Computed values

| Crystal | System | Functional | Effective coordination number of O | Mean bond length of O [Å] |
|---|---|---|---|---|
| Ti-doped polar orthorhombic Hf0.5Zr0.5O2 (Pca2₁) with Ti on 6.25% of cation sites | epitaxially strained to the (111) plane of the polar phase at 0% biaxial strain, in its own lowest-energy orientation, single Hf15Zr15Ti2O64 SQS | r2SCAN+rVV10 | 3.4 | 2.125 |